We ran rev-vdW-DF2 on dissociation of adsorbed cyclo[C(C(CH)(CH₂))CCHC(CH₃)CHCH] into cyclo[C(C(CH)(CH₂))CCHC(CH₂)CHCH]* and H* on Ru(10-15) and found that its C-H bond length in the transition state (breaking bond) is 1.54 Å, its abs(ν_imag) at the TS, rigid slab is 916 cm-1, its Q_ads^TS (Bader, net) is -1.26 e and its ZPE correction to the forward barrier is -0.15 eV.
When Mg-substituted InAs (F-43m, 3.7% Mg occupancy on the In site, 6.6×10²⁰ cm⁻³) (periodically repeated neutral impurity, at the pure host's r2SCAN+rVV10 lattice constants, SOC not included) is calculated with LAK on r²SCAN geometries (remark: not checked against measurements), the scattering potential of the dopant for valence band holes (product of cell volume and r.m.s. matrix element, wave vector change 0.60 Å⁻¹, 0.28 eV from the band edge) is 6 eV Å³.
When perovskite SrTiO3 with 4 Ca for Sr in 8 formula units (one quasi-random cell, (001) film clamped to the lattice of SrRuO3, space group Pm, pseudocubic axes a ≤ b) is calculated with PBEsol (remark: not checked against measurements; the perovskite cell's tilts and polarity may come from its cation order; for one orientation of the dopants; the cell is polar, so this may be a frozen ferroelectric's response; omits the quantum motion that keeps real SrTiO3 non-polar; includes local shifts around the defects), the ionic contribution to the polarization based on formal charges is 31.5 μC/cm2.
We ran RPBE on rescaled rev-vdW-DF2 geometries on N_Si in CoSi(100) (Co/Si-terminated, site depth 3.0 Å) (N shifts off the site during geometry optimization) (remark: the same calculation in rev-vdW-DF2 missed its lab check on pure metals; the clean slab may be magnetic; run without spin, though it may be magnetic) and found that its substitutional incorporation energy (N source: gaseous NH₃ minus 3/2 H₂, Si sink: crystalline Si) is 4.36 eV.
We ran dielectric-dependent range-separated hybrid r²SCAN on an adatom of Y on free-standing monolayer 1T-SnS2 (remark: depends on the cell's size; such values missed their lab check) and found that its transition level ε(0/1-) measured from the VBM is 3.16 eV, its transition level ε(0/1-) measured down from the CBM is 0.43 eV and its vacuum-aligned ε(0/-1) is -4.87 eV.
We ran r2SCAN on La on Al's site in TiAl3 in I4/mmm (the lowest of the inequivalent sites, rich limits set by the pure elements or spontaneous vacancies, ignoring other compounds) (remark: not checked against measurements) and found that its heat of solution of bulk lanthanum at the Ti-rich limit is 1.96 eV and its heat of solution of bulk lanthanum at the Al-rich limit is 2.54 eV.
When a surface Mo atom (bonded to 2 O and 10 Mo, and to Ge of the adsorbate; 1.1 Å below the adsorbate-free surface's top heavy atom) beside reacted GeH4 (split into GeH3 (on Mo) and H (on Mo)) on Mo(110) with half a monolayer of O adsorbed at three-fold hollows in a (2×1) pattern (coverage 0.89 × 10¹⁴ cm⁻²) is calculated with r²SCAN on r²SCAN+rVV10 geometries (remark: other products may be lower), the ground-state QTAIM charge of Mo is 0.65 e and the Bader charge on Mo in the core-hole state, including the charge of the hole is 0.18 e.
When F on O's site in amorphous InGaZnO4 (at an O site originally bonded to Ga at 1.82 Å, Zn at 2.01 Å, In at 2.11 Å) is calculated with r2SCAN (remark: a learned potential made the glass; not checked against measurements; one site in one model; the ion has left its site, so it's more like an interstitial near a neutral vacancy), the transition level ε(1+/1-) measured down from the CBM is -0.50 eV.
When the aqueous equilibrium [FeF2(H2O)4]⁺ ⇌ [FeF2(OH)(H2O)3] + H⁺ is calculated with ωB97M-V/SMD//B3LYP-D4 with no outer waters and a literature proton hydration energy (remark: this method missed its lab check; the method's mean absolute error on like measurements is 4.1 log units), the pK_a at 25 °C is 1.7 and the standard Gibbs free energy of reaction at 25 °C is 9.5 kJ/mol.
We ran r²SCAN+rVV10 on zinc blende GaN doped with 33.3% Dy on the cation sites (zero stress, one Ga₃₂Dy₁₆N₄₈ special quasirandom structure (SQS)) (remark: not checked against measurements) and found that its unit-cell parameter a is 4.737 Å.
When a surface Hf atom (bonded to 6 O, and to As of the adsorbate; 3.3 Å below the adsorbate-free surface's top heavy atom) beside intact adsorbed AsH3 on amorphous HfO₂ bearing 6.7 OH groups per square nanometer (coverage 0.84 × 10¹⁴ cm⁻²) is calculated with r²SCAN on r²SCAN+rVV10 geometries (remark: one small patch, and a learned potential made the glass), the ground-state QTAIM charge of Hf is 2.59 e and the Bader charge on Hf in the core-hole state, including the charge of the hole is 2.72 e.
When Alᵢ in diamond cubic Si (charge +2, spin 1/2, about Td symmetry, nucleus: Si with 4 Si at 2.36 to 2.43 Å and 1 Al at 2.48 Å, 2.48 Å from the atom with the most spin, mean of 4 alike) is calculated with PBEsol on HSE06 geometries (remark: another electronic state than HSE06's; not a gapped ground state in this method), the spin density integrated over the atom's Voronoi cell is 0.003 electrons.
When the initial uptake of HfI4 after the inhibitor 3-hexyne (100 Pa; a layer with a one-molecule gap in each cell wherever it stays) on clean W(110) vs. a-Si₃N₄, σ(NH₂) = 4.3 nm⁻², σ(NH) = 4.3 nm⁻² (precursor partial pressure 10 Pa) is calculated with transition-state theory on rev-vdW-DF2//r²SCAN+rVV10 (no better than guessing on published processes) (remark: this method missed its lab check on sticking probabilities; first steps on ideal surfaces, not a film's selectivity; one patch of a glass that a learned potential made; the limits are for a further step that takes 1 s or no time; the slab has a lower form; this approach missed its lab check on selectivity; uptake on Si3N4 may be too high; uptake on W(110) may be too high), the lower bound on the uptake rate on W(110) relative to that on Si₃N₄ at 350 °C, as log10 is -1.4 and the upper end of the range of log10(rate on W(110) / rate on Si₃N₄) for uptake at 350 °C is 0.0.
When the Na–Pb pair (neutral atoms, isolated) (lowest state found, referenced to the free atoms) is calculated with scalar-relativistic PBE0 (remark: not checked against measurements), the interatomic potential at 0.25 Å is 8606.0 eV, the interatomic potential at 0.3 Å is 5537.0 eV, the interatomic potential at 0.35 Å is 3744.1 eV, the interatomic potential at 0.4 Å is 2627.6 eV, the interatomic potential at 0.45 Å is 1886.8 eV and the interatomic potential at 0.5 Å is 1376.5 eV.
When the gas-phase abstraction Ru(EtCp)(dmpd) + CH3 → Ru(CH3C(CH2)CHC(CH2)CH2)(EtCp) + CH4 (dmpd: 2,4-dimethylpentadienyl) is calculated with transition-state theory with Eckart tunneling on PW6B95-D3(BJ)//ωB97X-D3(BJ) (remark: not checked against measurements), the log10 of the high-pressure-limit rate constant (cm³ molecule⁻¹ s⁻¹) at 100 °C is -16.9, the log10 of the high-pressure-limit rate constant (cm³ molecule⁻¹ s⁻¹) at 200 °C is -16.2, the log10 of the high-pressure-limit rate constant (cm³ molecule⁻¹ s⁻¹) at 300 °C is -15.7 and the log10 of the high-pressure-limit rate constant (cm³ molecule⁻¹ s⁻¹) at 400 °C is -15.4.
When the aqueous oxidation of the Si-Ge bond of Si(OSiH3)(GeH3)2-GeH3 (a cluster model of SiGe under its native oxide) by HO2⁻ (3 further explicit waters, etchant at 1 mol/L, multistep oxidation) is calculated with r²SCAN-D4/SMD//B3LYP-D4 (remark: this method missed its lab check; rough, as its top isn't a saddle; ωB97M-V's barriers for Ge and SiGe are far above those from measured etch rates), the maximum Gibbs energy rise from the reactants or any minimum to a later transition state at 25 °C is 25.3 kJ/mol and the log10(k_Eyring/s⁻¹) per bond at 25 °C with 1 mol/L etchant is 8.4.
When the anatase polymorph of TiO₂ with 2 O-site vacancies and substitution of 4 Ti by Al per 16 formula units (most stable arrangement identified, cell fully relaxed at 0 GPa) is calculated with r²SCAN+rVV10 (remark: this method missed its lab check; a lower form of the anatase cell exists; these methods wrongly put other TiO2 phases below rutile), the relative phase energy E − E(rutile) is 25.0 meV per formula unit.
We ran r²SCAN+rVV10 on initially pristine wurtzite ZnO(10-10) with HF adsorbed at 8.9 nm⁻² (1.34 nm² surface cell) (remark: a rebuilt layer, which a real surface needn't reach; from a provisional projection) and found that its initial-state average ICOHP of the back bonds to O left unbroken, for surface Zn that gains 2 added F neighbours is -1.75 eV and its bond-averaged ICOHP for intact back bonds from surface Zn with 2 added F to neighboring O, after modification is -2.11 eV.
We ran HSE06 on Oᵢ in cristobalite-like GeSe₂ in I-42d (Δμ_i = 0 for all elements, relative to the elemental phases) (remark: a lower state may be missing; the guest may have taken a host atom's site; not checked against measurements) and found that its defect formation enthalpy with the Fermi energy at midgap is -0.58 eV, its preferred defect charge q with the electron chemical potential at mid-gap is 0.00 e and its formation energy at the VBM for charge state 0 is -0.58 eV.
When the Rb–Xe pair (neutral atoms, isolated) (lowest-energy electronic state found) is calculated with scalar-relativistic r²SCAN, the highest occupied molecular orbital (HOMO) energy at r = 2.2 Å is -2.32 eV, the highest occupied molecular orbital (HOMO) energy at r = 2.4 Å is -2.28 eV, the highest occupied molecular orbital (HOMO) energy at r = 2.6 Å is -2.26 eV, the highest occupied molecular orbital (HOMO) energy at r = 2.8 Å is -2.25 eV, the highest occupied molecular orbital (HOMO) energy at r = 3 Å is -2.26 eV and the highest occupied molecular orbital (HOMO) energy at r = 3.25 Å is -2.28 eV.
We ran r²SCAN on r²SCAN+rVV10 geometries on reacted SnCl4 (split into Cl3Sn (on Ir) and Cl (on Ir)) on clean Ir(111) surface (coverage 0.98 × 10¹⁴ cm⁻²) (remark: other products may be lower) and found that its surface work function in the presence of the adsorbate is 5.20 eV.
When the gas-phase dissociative ionization e⁻ + GaH2(NH2) → GaH2 + NH2⁺ + 2 e⁻ is calculated with ωB97M-V//ωB97X-D3(BJ) (remark: not checked against measurements), the thermochemical onset at 0 K is 15.07 eV.
We ran transition-state theory on rev-vdW-DF2//r²SCAN+rVV10 on the reaction [C2H3O2]* + Mo(cht)(CO)3 → [C2H3O2]Mo(cht)(CO)2* + CO (Mo(cht)(CO)3 = tricarbonyl(cycloheptatriene)molybdenum) at a full inhibitor layer of acetic acid (bound by AcOH → C2H3O2* + ½ H2; 7.4 per nm²) on clean W(110) surface (supercell area 1.48 nm², p_gas = 10 Pa) (remark: not checked against measurements; an unconfirmed saddle; with estimated vibrations) and found that its Arrhenius E_a of the reaction from the adsorbed state at 250 °C is 1.63 eV, its log10[k(250 °C)/s⁻¹] for the adsorbed precursor state reacting is -6.3, its decadic logarithm of the reverse reaction rate constant, k in s⁻¹, at 250 °C is 9.4 and its log10 of the fraction of impinging molecules that react at 250 °C is -19.9.
When C2H2 adsorbed on N/Ti-terminated TiN(100) is calculated with RPBE//rev-vdW-DF2 (remark: the same calculation in rev-vdW-DF2 missed its lab check), the adsorption energy E_ads (negative = bound) is 0.01 eV and the ΔE_form (ref. CH₄(g) and H₂(g)) is 4.55 eV.
We ran PBEsol on randomly placed N vacancies in ZrN in Fm-3m (2.9 per 100 lattice sites, or 6% of the N sites) and found that its root-mean-square displacement of atoms from their ideal lattice positions is 0.03 Å and its largest principal strain against the perfect crystal at equal volume (in any cell, uncertain by up to 2 points) is 0.2 %.
We ran HSE06 ΔSCF on r²SCAN+rVV10 geometries on an F atom (bonded to Si of the surface) of reacted BF3 (split into CH3BF2 (with CH3 from the slab, with no bond to the surface) and F (on Si)) on amorphous SiO2 with 4.1 Si-CH3 per nm² (coverage 0.69 per nm²) (remark: not checked against measurements; one small patch, and a learned potential made the glass; other products may be lower) and found that its F 1s binding energy shift relative to F bonded to B in gas-phase BF₃ is -3.20 eV.
We ran RPBE//rev-vdW-DF2 on the reaction CH3CH2C* → CH3CHC* + H* on Al-terminated Al3Ta(110) and found that its barrier height from the adsorbed reactant to the transition state is 1.31 eV.
We ran rev-vdW-DF2 on the band of the rock of CH3 bonded to Si (mixed with the antisymmetric Si-C stretch of CH3 bonded to Si; the 2nd highest in wavenumber of 3 such; 2 modes per cell) at the reacting site after the step Ge-H* + SiMe3(NMe2) → Ge-SiMe3* + HNMe2 on (2×1)-reconstructed Ge(100) surface with each dimer atom capped by a single H (cell area 1.3 nm²) (remark: not checked against measurements; the product may have lower forms) and found that its I_IR per cell (E ⊥ surface) is 1.3 km/mol.
We ran PBEsol + dilute-defect thermodynamics on Alᵢ in NiAl in Pm-3m (aluminum split-interstitial pair centered on an aluminum lattice site, approx. ⟨01-1⟩-oriented) (remark: not checked against measurements) and found that its E_f^eff (300 °C, stoichiometric) is 5.67 eV, its effective formation energy at 300 °C with 0.2 at.% excess Al is 5.00 eV and its effective formation energy at 300 °C with 0.2 at.% excess Ni is 6.00 eV.
When the cleavage of the Si–Ge bond by aqueous H₂F₃⁻ in the Si(GeH₃)(OH)₂-GeH₃ cluster model of SiGe (3 additional explicit water molecules, 1 M etchant, associative mechanism) is calculated with B3LYP-D4/C-PCM (remark: this method missed its lab check; ωB97M-V's barriers for Ge and SiGe are far above those from measured etch rates), the free-energy increase ΔG at 25 °C between the two states identified by ωB97M-V as setting the barrier is 52.3 kJ/mol.
When the reaction I(g) → I(surface) on initially bare Ag(111), after adsorbing 3.5 I per nm² (0.86 nm² cell) is calculated with r²SCAN+rVV10 (remark: this method missed its lab check), the avg. reaction energy, zero to current coverage is -2.91 eV.
We ran PBEsol (partly with r²SCAN force constants) + T-matrix and Boltzmann transport on Cd_Ga in hexagonal GaN (charge state -1, free-carrier scattering neglected, defect concentration 1 × 10²⁰ cm⁻³, directionally averaged) (remark: the same calculation in r2SCAN missed its lab check on dopants that give free carriers; the defect's scattering is probably a little low) and found that its lattice thermal conductivity at room temperature with defect scattering from force-constant changes only is 146 W/m·K.